Within r2SCAN+U+rVV10, KCu2HfBr8 (space group P-1) is found to have a highest spin moment in any atom-centred sphere of 0.26 Bohr magnetons. LaPdGa3 (space group I4mm) was studied in r2SCAN, where its mean La Bader volume equals 22.6 Å³, its mean Pd Bader volume equals 22.3 Å³ and its mean Ga Bader volume equals 18.4 Å³. Within r2SCAN+rVV10, TlBaPSe4 (space group P2_1/m) is found to have an E above hull of 9 meV atom⁻¹, a cohesive energy E_c of 3.67 eV/atom, a density of 5.52 g/cm³ and a formation enthalpy with spin-orbit coupling of -0.942 eV/atom. Within r2SCAN with spin–orbit coupling, Na3VO4·3H2O (space group R3) is found to have a spin-orbit-induced spin splitting in the valence band of 0.00 meV, a CB spin splitting of 5 meV and a spin-splitting coefficient α for conduction electrons of 0.10 eV Å. Fe3Ni2 (space group Immm) was studied in r2SCAN, where its spectral extent of optical hyperbolicity equals 0.00 eV and its interband ε_2 averaged over 800–2500 nm equals 27. Within r2SCAN, SrHf7O15 (space group P1) is found to have a DOS effective mass m_d* of the conduction band of 4.9 m_e, a N_C (300 K) of 2.7e+20 cm⁻³, an energy of the next conduction band above the lowest one of 0.16 eV, a hole effective mass m_h* of 6.7 m_e, a hole DOS mass m_dh of 6.0 m_e and a N_V (300 K) of 3.6e+20 cm⁻³. LaTiAsO2 (space group Cmcm) was studied in r2SCAN, where its volume-normalized absorption cross section of a small nanosphere in water (400–700 nm) equals 7.8 μm²/μm³ and its volume-normalized absorption cross section of a small nanosphere in water (700–1350 nm) equals 3.9 μm²/μm³. Ba5Ga2Sn (space group I4/mcm) was studied in r2SCAN, where its density of states at the Fermi level equals 0.48 per eV per atom. Cu2MnGeSe4 (space group I-42m) was studied in r2SCAN, where its E above hull equals 8 meV atom⁻¹, its cohesive energy E_c equals 3.58 eV/atom and its density equals 5.31 g/cm³. In experiments on Cu2MnGeSe4 (orthorhombic, Pmn21), the density is 5.26 g/cm³ (calculated from lattice parameters). Within r2SCAN+rVV10, C8H9F8N4NiSb (space group P4/nmm) is found to have a stiffness coefficient c11 of 65.4 GPa, a stiffness coefficient c12 of 54.9 GPa, a stiffness coefficient c13 of 19.5 GPa, a stiffness coefficient c33 of 73.7 GPa, a stiffness coefficient c44 of 2.3 GPa and a stiffness coefficient c66 of 38.8 GPa. Within r2SCAN+U, La3Al2MoO9 (space group P-3m1) is found to have a NN Al–O separation of 1.86 Å, a NN Mo–O separation of 2.05 Å and a NN La–O separation of 2.70 Å. Within r2SCAN+rVV10, C6H5NS4 (space group P2_1/c) is found to have an electric field gradient V_zz at N of -7.74 ×10²¹ V/m², a N-site field-gradient asymmetry parameter of 0.10, a magnitude of the N quadrupole coupling constant of 3.83 MHz and a position of the highest-frequency peak in the nitrogen NQR spectrum of 2.97 MHz. Within r2SCAN, HfNiGe2 (space group P4/nmm) is found to have an electric field gradient V_zz at Hf of -6.31 ×10²¹ V/m², a Hf-site field-gradient asymmetry parameter of 0.00, a magnitude of the Hf quadrupole coupling constant of 514 MHz, a position of the highest-frequency peak in the hafnium NQR spectrum of 110 MHz, an electric field gradient V_zz at Ni of 2.75 ×10²¹ V/m² and a Ni-site field-gradient asymmetry parameter of 0.00. Within r2SCAN, Mn4BiSb3 (space group Pmm2) is found to have a density of states at the Fermi level with spin-orbit coupling of 0.40 per eV per atom. Rh4PtZn5 (space group P4/mmm) was studied in r2SCAN, where its ρλ product along the least favorable axis equals 14.5 ×10⁻¹⁶ Ω m². Ti3Fe2Co (space group P4/mmm) was studied in r2SCAN, where its ΔE_f equals -0.28 eV/atom. Sr2Au3ZnGa4 (space group P-4m2) was studied in r2SCAN (remark: metallic, and in good metals electrons carry most of the heat), where its B/G equals 2.94, its longitudinal wave speed c_L equals 3.52 km/s, its shear wave velocity equals 1.70 km/s, its mean sound speed equals 1.91 km/s, its T_D equals 206 K and its minimum lattice thermal conductivity κ_min equals 0.51 W/m·K. Within r2SCAN, A-site-ordered perovskite PrCu3Ru4O12 is found to have a Weiss constant θ without 4f-electron moments of 243 K. La2YZnTe5 (space group Cmc21) was studied in r2SCAN+rVV10, where its density of states at the Fermi level with spin-orbit coupling equals 0.24 per eV per atom. C12H32O22Yb2 (space group P-1) was studied in r2SCAN+rVV10, where its stiffness coefficient c45 equals 4.9 GPa, its stiffness coefficient c46 equals 1.1 GPa and its stiffness coefficient c56 equals 3.1 GPa. Within r2SCAN, Mg8RhBi2 (space group C2/m) is found to have a ΔE_f of -0.20 eV/atom. Within r2SCAN shifted to the HSE06 gap, Hf15SiO32 (space group P1) is found to have a direct absorption edge (α = 1 μm⁻¹) of 6.39 eV, a calculated absorption onset energy minus bandgap of 0.33 eV, a direct absorption edge (α = 10 μm⁻¹) of 6.78 eV, a direct contribution to the absorption coefficient at 589 nm of 0.00 per μm and an ideal solar cell efficiency η (thickness L = 0.5 μm, direct absorption) of 0.0 %. NaCuHg2F8 (space group Cmmm) was studied in r2SCAN, where its abs(m_spin) on Cu (SOC) equals 1.16 Bohr magnetons. Within r2SCAN, Na6PbO5 (space group I4mm) is found to have a stiffness coefficient c11 of 119 GPa, a stiffness coefficient c12 of 53.6 GPa, a stiffness coefficient c13 of 41.9 GPa, a stiffness coefficient c33 of 102 GPa, a stiffness coefficient c44 of 34.3 GPa and a stiffness coefficient c66 of 47.9 GPa.